Task: estimate the MACE-MPA-0 (machine-learned potential) result for Al₂GaP₂As (Cm).
Answer: V/N 22 Å³/atom

Task: estimate the Stillinger-Weber (force field) result for Cd2Hg3SeTe4 (Imm2).
Answer: V/N 33 Å³/atom

Q: What does PET-OMAD-S (machine-learned potential) give for Al₃Cu (C2/m)?
A: The V/N is 15 Å³/atom.

Task: estimate the DFT (PBEsol) result for ordered In₀.₅Ga₀.₅N (P3m1).
Answer: V/N 13 Å³/atom